DFT results

When GdPb$_3$ [Pm$\bar{3}$m, #221] is calculated with r²SCAN, the magnetic moment is 0.00 μB/atom.

When SnSe [P4/nmm] is calculated with vdW-DF-cx, the magnetic moment is 0.00 μB/atom.

We ran r2SCAN+rVV10 on Mn$_2$PtVO$_6$ [R3, #146] and found that its magnetic moment is 0.00 μB/atom.

When half-Heusler HfRhBi is calculated with r2SCAN+D4, the magnetic moment is 0.00 μB/atom.

We ran r²SCAN on CaYNiSi2 [Cmcm] and found that its magnetic moment is 0.00 μB/atom.

We ran r2SCAN+rVV10 on NbTe$_2$Cl$_6$ [C2/m, #12] and found that its magnetic moment is 0.00 μB/atom.

When Sr2CrSbO6 [Fm-3m] is calculated with PBE, the magnetic moment is 0.00 μB/atom.

When Nb3Si [I-4] is calculated with PBE, the magnetic moment is 0.00 μB/atom.